When Ca5TiN4F2 [Amm2] is calculated with DFT (r2SCAN), the single-crystal elastic constant C44 is 19.0 GPa, the single-crystal elastic constant C55 is 23.5 GPa and the single-crystal elastic constant C66 is 31.5 GPa.

We ran DFT (r2SCAN) on Ca5Ga2N4 [Cmce] (remark: without LO-TO splitting) and found that its ω_max(Γ) is 570 cm-1.

We ran DFT (r2SCAN) on Ca2ZnAsP [Cmc2_1] and found that its static dielectric constant is 16.6.

We ran DFT (r2SCAN) on Cu3TaTeS3 [R3m] and found that its static dielectric constant is 6.8.

When HgCd2S3 [Cmc21] is calculated with r2SCAN+rVV10, the vibrational free energy at 50 K is 29 meV atom⁻¹, the vibrational free energy at 100 K is 22 meV atom⁻¹, the vibrational free energy at 200 K is -3 meV atom⁻¹, the vibrational free energy at 298 K is -38 meV atom⁻¹, the vibrational free energy at 600 K is -190 meV atom⁻¹ and the vibrational free energy at 1000 K is -450 meV atom⁻¹.

When TiFeCoAl [F-43m] is calculated with DFT (r2SCAN) (remark: signs depend on the cell's orientation), the piezoelectric charge coefficient d14 is -2.6 pC/N.

When Sr(HSeO3)2 [P-1] is calculated with r2SCAN+rVV10, the E_hull is 0.0 meV atom⁻¹, the E_coh is 4.13 eV/atom and the density is 3.87 g/cm^3.

We ran DFT (r2SCAN) on AlCmO3 [R-3c] (T/K = 600) and found that its lattice thermal conductivity κL of an individual 100 nm crystallite along the a axis is 2.9 W/m-K, its b-axis lattice thermal conductivity of a single 100 nm grain is 2.9 W/m-K and its phonon thermal conductivity in the c direction inside one 100 nm grain is 4.0 W/m-K.

When Ni2GaSbO6 [R3] is calculated with r2SCAN+U and HSE06, the strongest IR peak position is 427 cm-1, the infrared intensity IIR of the strongest IR-active phonon is 1284 km/mol, the summed IR intensity ΣI_IR is 6274 km/mol and the highest longitudinal-optic (LO) polar mode frequency is 718 cm-1.

When Sc2Se3 [R-3] is calculated with DFT (r2SCAN), the rms vibrational amplitude of scandium along a single axis at T = 298 K is 0.094 angstrom and the rms vibrational amplitude of selenium along a single axis at T = 298 K is 0.091 angstrom.

When p-type carriers in scheelite-type ZrGeO4 is calculated with r2SCAN + spin-orbit coupling, the Seebeck coefficient (1e+18 cm⁻³ doping, 900 K) is 882 uV/K, the Seebeck coefficient (1e+19 cm⁻³ doping, 900 K) is 683 uV/K, the Seebeck coefficient (1e+20 cm⁻³ doping, 900 K) is 485 uV/K and the Seebeck coefficient (1e+21 cm⁻³ doping, 900 K) is 288 uV/K.

We ran DFT (r2SCAN) on the 3d core orbital of rhodium in CsCl-type RhZn (reference: rhodium, in space group 225) and found that its binding energy relative to the Fermi level is 306.15 eV, its binding energy shift ΔEB is -1.05 eV, its ΔBE (initial-state contribution) is -1.27 eV and its screening contribution to the core-level shift is 0.22 eV.

We ran r2SCAN + spin-orbit coupling on free carriers (electrons) in Ba4YCuW2O12 [P4/mmm] (remark: The undoped crystal's own electrons and holes change the coefficient by 10 μV/K or more up to 10¹⁹ per cm³ at 300 K, up to 10²⁰ at 600 K and up to 10²⁰ at 900 K, and the second set's often at heavier doping and lower temperature too. Those values hang on the gap, and on giving electrons and holes the same relaxation time. r2SCAN usually makes a gap too narrow. HSE06 gives these bands a gap of 1.37 eV) and found that its Seebeck coefficient (1e+18 cm⁻³ doping, 900 K) is -55 uV/K, its Seebeck coefficient (1e+19 cm⁻³ doping, 900 K) is -58 uV/K, its Seebeck coefficient (1e+20 cm⁻³ doping, 900 K) is -79 uV/K and its Seebeck coefficient (1e+21 cm⁻³ doping, 900 K) is -56 uV/K.

When YSiBO5 [P3_1] (T/K = 300) is calculated with DFT (r2SCAN), the κL,a is 3.1 W/m-K, the κph ∥ b is 3.1 W/m-K and the LTC along the c-axis is 4.7 W/m-K.

When Li3(N2H4)(BH4)3 [P2_1] is calculated with DFT (r2SCAN), the mean optical dielectric constant is 2.42.

When CoCrS2 [P-4m2] is calculated with r2SCAN+rVV10 (remark: without LO-TO splitting), the ω_max(Γ) is 379 cm-1.